[r²SCAN+SOC] La3NOS2 (C2/m), Se substituting for S (6-fold site), 1 in 8 (remark: doubtful: it includes the strain energy of another functional's geometry): substitution energy = 0.24 eV
[DFT (LDA)] scandium indium tin carbide (Sc4InSnC2) (P-6m2), Ta replacing Sc (site 1 of 2), 1 in 16 (remark: doubtful: it includes the strain energy of another functional's geometry): substitution energy = -0.14 eV
[hybrid DFT (HSE06)] GaAg2MgF7 weberite, Cl replacing F (next to 1 Ga), 1 in 28: substitution energy = 1.72 eV
[BEEF-vdW] fluorite-type PtSn2 (Fm-3m), Ni substituting for Pt, 1 in 8: substitution energy = 0.82 eV
[DFT (PBEsol)] gold indium tin antimonide (AuIn3SnSb) (Pmm2), Ga replacing Sn, 1 in 4: substitution energy = -0.08 eV
[TM] ZnPo (F-43m), Au replacing Zn, 1 in 16 (remark: doubtful: it includes the strain energy of another functional's geometry): substitution energy = 1.14 eV
[hybrid DFT (HSE06)] lithium scandium manganese selenide (Li2ScMnSe4) (P2/m), S replacing Se (next to 3 Li, 2 Mn and 1 Sc), 1 in 16 (remark: doubtful: it includes the strain energy of another functional's geometry): substitution energy = -0.21 eV
[DFT (PBEsol)] Al4PAsSb2 (R3m), Zn substituting for Al (next to 1 As and 3 P), 1 in 16: substitution energy = 0.62 eV
[DFT (LDA)] chalcopyrite CdSiAs2, Se replacing Si, 1 in 10: substitution energy = 1.88 eV
[rev-vdW-DF2] AlIn3As2Sb2 (Cm), Ge replacing Sb (site 1 of 4), 1 in 8 (remark: doubtful: it includes the strain energy of another functional's geometry): substitution energy = 0.62 eV
[DFT (r2SCAN)] Mg3Au (P31m), Ni substituting for Au, 1 in 18 (remark: doubtful: it includes the strain energy of another functional's geometry): substitution energy = 1.51 eV
[DFT (LDA)] zirconium telluride (Zr5Te6) (P-3m1), Sb replacing Zr (site 1 of 4), 1 in 15 (remark: doubtful: it includes the strain energy of another functional's geometry): substitution energy = 3.38 eV
[DFT (r2SCAN)] CdZnTe2 (P-4m2), Mn substituting for Zn, 1 in 8: substitution energy = -0.11 eV
[DFT (r2SCAN)] hafnium zirconium carbide (HfZr2C3) (I4/mmm), B replacing C (next to 4 Hf and 2 Zr), 1 in 15: substitution energy = 1.36 eV
[DFT (PBEsol)] HfZrAs2S2 (C2), P substituting for As, 1 in 10: substitution energy = -0.26 eV
[DFT (LDA)] BiAt (C2/m), As replacing Bi (3-fold site), 1 in 12: substitution energy = 0.23 eV